gas-phase protolysis Pt(CH3)3Cp + HI → Pt(CH3)2CpI + CH4 by ωB97M-V//ωB97X-D3(BJ) (remark: this method missed its lab check on activation energies) => transition-state enthalpy at 298 K (relative to the separated reactants, singlet path, step 1 of 2) 93.1 kJ/mol
the gas-phase ligand exchange NiCp(NO) + AlCl3 → NiCl(NO) + AlCpCl2 by r2SCAN-D4//ωB97X-D3(BJ) (remark: not checked against measurements; spin-contaminated; one step's saddle wasn't found in DFT) => transition-state enthalpy at 298 K (relative to the separated reactants, singlet path, step 1 of 2) -27.3 kJ/mol
exchange reaction MoO2I2(g) + TiCl4(g) → MoO2ClI(g) + TiCl3I(g) by r2SCAN-D4//ωB97X-D3(BJ) (remark: not checked against measurements) => transition-state enthalpy at 298 K (relative to the separated reactants, singlet path, step 1 of 2) 23.9 kJ/mol
bimolecular oxidative-addition reaction between Ru(CH2CHCH2)2(g) and Si2H6(g) producing Ru(CH2CHCH2)2(SiH3)2(g) by r2SCAN-D4//ωB97X-D3(BJ) (remark: the same calculation in ωB97M-V missed its lab check on activation energies) => transition-state enthalpy at 298 K (relative to the separated reactants, singlet path, step 2 of 2) -132.3 kJ/mol
gas-phase oxidative addition Ru(acac)2(CO) + HI → RuH(acac)2I(CO), acac: acetylacetonate by r2SCAN-D4//ωB97X-D3(BJ) (remark: the same calculation in ωB97M-V missed its lab check on activation energies) => transition-state enthalpy at 298 K (relative to the separated reactants, singlet path, step 1 of 2) -35.1 kJ/mol
the gas-phase ligand exchange ZrCl4 + BBr3 → ZrBrCl3 + BBr2Cl by r2SCAN-D4//ωB97X-D3(BJ) (remark: not checked against measurements) => transition-state enthalpy at 298 K (relative to the separated reactants, singlet path, step 1 of 2) 13.3 kJ/mol
gas-phase formation of Pt(CH2CHCH2)I and CH3CHCH2 from Pt(CH2CHCH2)2 and HI by protonolysis by CCSD(T)//ωB97X-D3(BJ) (remark: the same calculation in ωB97M-V missed its lab check on activation energies; its basis overbinds saddles with such heavy atoms, so the barrier is probably too low) => transition-state enthalpy at 298 K (relative to the separated reactants, singlet path, step 2 of 2) -6.3 kJ/mol
the gas-phase ligand exchange PtCl2(CO)2 + GeH4 → PtHCl(CO)2 + GeH3Cl by PBE0-D3(BJ)//ωB97X-D3(BJ) (remark: not checked against measurements) => transition-state enthalpy at 298 K (relative to the separated reactants, singlet path, step 2 of 2) 93.9 kJ/mol
exchange reaction IrCl(CO)3(g) + SiH(CH3)3(g) → IrH(CO)3(g) + SiCl(CH3)3(g) by r2SCAN-D4//ωB97X-D3(BJ) (remark: not checked against measurements) => transition-state enthalpy at 298 K (relative to the separated reactants, singlet path, step 1 of 2) 16.6 kJ/mol
exchange reaction W(CH3)6(g) + Zn(C2H5)2(g) → W(C2H5)(CH3)5(g) + Zn(C2H5)(CH3)(g) by ωB97M-V//ωB97X-D3(BJ) (remark: not checked against measurements) => transition-state enthalpy at 298 K (relative to the separated reactants, singlet path, step 2 of 2) 6.1 kJ/mol
gas-phase formation of Ir(NH2NH)Cl2 and HCl from IrCl3 and N2H4 by protonolysis by ωB97M-V//ωB97X-D3(BJ) (remark: this method missed its lab check on activation energies; strong spin-orbit coupling is left out) => transition-state enthalpy at 298 K (relative to the separated reactants, triplet path, step 1 of 2) -58.0 kJ/mol
the gas-phase reaction Ru(C2H5)Cp(CO)2 + SiF(OH)(OSiH3)2 → Ru(OSiF(OSiH3)2)Cp(CO)2 + C2H6, second reactant: a molecular model of a silanol beside a fluoride; surface modeled: silica by r2SCAN-D4//ωB97X-D3(BJ) (remark: not checked against measurements; one step's saddle wasn't found in DFT) => transition-state enthalpy at 298 K (relative to the separated reactants, singlet path, step 1 of 2) 111.7 kJ/mol
gas-phase ligand exchange Ni(acac)2 + SiH3N(CH3)2 → Ni(N(CH3)2)(acac) + SiH3OC(CH3)(CHC(CH3)(O)), acac: acetylacetonate by PW6B95-D3(BJ)//ωB97X-D3(BJ) (remark: not checked against measurements; a ground state's spin is unsure; a far lower saddle may exist) => transition-state enthalpy at 298 K (relative to the separated reactants, triplet path, step 1 of 2) 42.7 kJ/mol
gas-phase ligand exchange Ti(N(CH3)2)2Cl2 + Al(CH3)3 → Ti(N(CH3)2)2(CH3)Cl + Al(CH3)2Cl by ωB97M-V//ωB97X-D3(BJ) (remark: not checked against measurements) => transition-state enthalpy at 298 K (relative to the separated reactants, singlet path, step 1 of 2) -22.6 kJ/mol
gas-phase oxidative addition Rh(hfac)(CO) + CH4 → RhH(hfac)(CH3)(CO), hfac: hexafluoroacetylacetonate by r2SCAN-D4//ωB97X-D3(BJ) (remark: the same calculation in ωB97M-V missed its lab check on activation energies) => transition-state enthalpy at 298 K (relative to the separated reactants, singlet path, step 2 of 2) -52.5 kJ/mol
insertion channel of the gas-phase GeH2 + WF6 reaction leading to W(GeH2F)F5 by CCSD(T)//ωB97X-D3(BJ) (ωB97X-V for some structures) (remark: the same calculation in ωB97M-V missed its lab check on activation energies; its basis overbinds saddles with such heavy atoms, so the barrier is probably too low) => transition-state enthalpy at 298 K (relative to the separated reactants, singlet path, step 2 of 2) -56.2 kJ/mol
the gas-phase ligand exchange Ni(CH2CHCH2)Cp + Al(C2H5)3 → Ni(C2H5)Cp + Al(CH2CHCH2)(C2H5)2 by PBE0-D3(BJ)//ωB97X-D3(BJ) (remark: not checked against measurements; spin-contaminated) => transition-state enthalpy at 298 K (relative to the separated reactants, singlet path, step 1 of 2) 20.8 kJ/mol
exchange reaction TiBr4(g) + Ga(CH3)3(g) → Ti(CH3)Br3(g) + Ga(CH3)2Br(g) by PBE0-D3(BJ)//ωB97X-D3(BJ) (remark: not checked against measurements) => transition-state enthalpy at 298 K (relative to the separated reactants, singlet path, step 1 of 2) -3.8 kJ/mol
exchange reaction ReF6(g) + BH3(g) → ReHF5(g) + BH2F(g) by PW6B95-D3(BJ)//ωB97X-D3(BJ) (remark: not checked against measurements; strong spin-orbit coupling is left out) => transition-state enthalpy at 298 K (relative to the separated reactants, doublet path, step 2 of 2) -44.2 kJ/mol
O-atom transfer Pt(PF3)3(g) + N2O(g) → PtO(PF3)3(g) + N2(g) by PW6B95-D3(BJ)//ωB97X-D3(BJ) (remark: the same calculation in ωB97M-V missed its lab check on activation energies; strong spin-orbit coupling is left out; a far lower saddle may exist) => transition-state enthalpy at 298 K (relative to the separated reactants, triplet path, step 1 of 2) 267.8 kJ/mol
gas-phase conversion of IrCl(CO)3 to Ir(SiHCl2)(CO)3 via silylation by SiH2Cl2 with release of HCl by CCSD(T)//ωB97X-D3(BJ) (remark: not checked against measurements; its basis overbinds saddles with such heavy atoms, so the barrier is probably too low) => transition-state enthalpy at 298 K (relative to the separated reactants, singlet path, step 1 of 2) 17.4 kJ/mol
gas-phase reaction RuCp2 + Si(NH2)(OSiH3)3 → Ru(NH2)Cp + Si(OSiH3)3(cyclo[CHCHCHCHCH]), second reactant: a molecular model of an amino group on oxide; surface modeled: silicon oxynitride by r2SCAN-D4//ωB97X-D3(BJ) (remark: not checked against measurements; another of the model's groups binds in the highest saddle, which may lie too low) => transition-state enthalpy at 298 K (relative to the separated reactants, singlet path, step 1 of 2) 205.1 kJ/mol
the gas-phase ligand exchange Co(CH2CHCH2)(CO)3 + TiCl4 → CoCl(CO)3 + Ti(CH2CHCH2)Cl3 by r2SCAN-D4//ωB97X-D3(BJ) (remark: not checked against measurements) => transition-state enthalpy at 298 K (relative to the separated reactants, triplet path, step 2 of 2) 131.9 kJ/mol
gas-phase ligand exchange Ir(Me-amd)(CO)2 + AlCl3 → IrCl(CO)2 + Al(Me-amd)Cl2, Me-amd: N,N'-dimethylacetamidinate by ωB97M-V//ωB97X-D3(BJ) (remark: not checked against measurements) => transition-state enthalpy at 298 K (relative to the separated reactants, singlet path, step 1 of 2) -125.9 kJ/mol
exchange reaction TaH(CH3)2Cl2(g) + BH3(g) → TaH2(CH3)Cl2(g) + BH2CH3(g) by PBE0-D3(BJ)//ωB97X-D3(BJ) (remark: not checked against measurements) => transition-state enthalpy at 298 K (relative to the separated reactants, singlet path, step 2 of 2) -124.1 kJ/mol
the gas-phase oxygen transfer Ir(EtCp)(CO) + N2O → IrO(EtCp)(CO) + N2 by PW6B95-D3(BJ)//ωB97X-D3(BJ) (remark: the same calculation in ωB97M-V missed its lab check on activation energies; strong spin-orbit coupling is left out; a far lower saddle may exist) => transition-state enthalpy at 298 K (relative to the separated reactants, singlet path, step 2 of 2) -22.0 kJ/mol
bimolecular oxidative-addition reaction between RuCl2(CO)2(g) and N2H4(g) producing Ru(NH2)2Cl2(CO)2(g) by ωB97M-V//ωB97X-D3(BJ) (remark: this method missed its lab check on activation energies; spin-contaminated) => transition-state enthalpy at 298 K (relative to the separated reactants, singlet path, step 2 of 2) 37.1 kJ/mol
the gas-phase protolysis PtF6 + HBr → PtBrF5 + HF by PBE0-D3(BJ)//ωB97X-D3(BJ) (remark: the same calculation in ωB97M-V missed its lab check on activation energies; strong spin-orbit coupling is left out) => transition-state enthalpy at 298 K (relative to the separated reactants, triplet path, step 2 of 2) -51.1 kJ/mol
gas-phase formation of PtClF5 and HF from PtF6 and HCl by protonolysis by PBE0-D3(BJ)//ωB97X-D3(BJ) (remark: the same calculation in ωB97M-V missed its lab check on activation energies; strong spin-orbit coupling is left out) => transition-state enthalpy at 298 K (relative to the separated reactants, triplet path, step 2 of 2) 5.4 kJ/mol
exchange reaction Mo(CH3)3F3(g) + Al(CH3)3(g) → Mo(CH3)4F2(g) + Al(CH3)2F(g) by ωB97M-V//ωB97X-D3(BJ) (remark: not checked against measurements) => transition-state enthalpy at 298 K (relative to the separated reactants, singlet path, step 2 of 2) -88.2 kJ/mol
exchange reaction HfCl4(g) + BBr3(g) → HfBrCl3(g) + BBr2Cl(g) by CCSD(T)//ωB97X-D3(BJ) (remark: not checked against measurements; its basis overbinds saddles with such heavy atoms, so the barrier is probably too low) => transition-state enthalpy at 298 K (relative to the separated reactants, singlet path, step 2 of 2) -3.2 kJ/mol
gas-phase ligand exchange Ir(EtCp)(CO)2 + AlCl3 → IrCl(CO)2 + Al(EtCp)Cl2 by ωB97M-V//ωB97X-D3(BJ) (remark: not checked against measurements) => transition-state enthalpy at 298 K (relative to the separated reactants, singlet path, step 2 of 2) 26.4 kJ/mol